DFT results

BiSbTe3, 2D slab by DFT (PBEsol) → valence band maximum below the vacuum level 5.07 eV